DFT results

Formula  Symmetry  Functional  Long-wave birefringence by independent particles  Long-wave refractive index by independent particles
CuAu-ordered GaAlAs2  P-4m2  r2SCAN with independent particles and HSE06's gap, at long wavelengths  0.002  3.03
Cs₄KLiGa₂F₁₂  R-3m  r2SCAN with independent particles and HSE06's gap, at long wavelengths  0.001  1.48
CaV₃O₇  Pnma  r2SCAN+U with independent particles and r2SCAN+U's gap, at long wavelengths  0.267  2.08
GaAlN₂  P3m1  r2SCAN+rVV10 with independent particles and HSE06's gap, at long wavelengths  0.035  2.10
Al₂SiTe  C2/m  r2SCAN+rVV10 with independent particles and HSE06's gap, at long wavelengths  0.147  3.20
BGGS  P1  r2SCAN with independent particles and HSE06's gap, at long wavelengths  0.049  2.30
ZnInAlO4  Cmcm  r2SCAN with independent particles and HSE06's gap, at long wavelengths  0.031  1.84
spinel nickel orthogermanate  -  r2SCAN+U with independent particles and r2SCAN+U's gap, at long wavelengths  0.007  2.07